Computed values

* uncoated TiN(100) substrate, ordered monolayer of the phosphonic acid C2H7O3P (R-PO(OH)2 → RPO3H* + ½ H2, R = ethyl), areal density 3.2 nm⁻², 2-molecule supercell: r2SCAN+rVV10 on rev-vdW-DF2 geometries (remark: not checked against measurements) reaction energy per molecule (from the uncoated surface and the gas, negative if favourable) -3.56 eV, work function of the uncoated surface 2.79 eV
* Ru(PF2)(PF3)* → Ru(PF3)* + PF2* on Ru(0001): harmonic transition-state theory on RPBE//rev-vdW-DF2 (remark: a bond is so stretched that an adsorbate may be little more than its pieces; a ligand is bound by another atom than usual) log10 of the backward rate constant in s⁻¹ (300 °C, per site at unit coverages) 7.0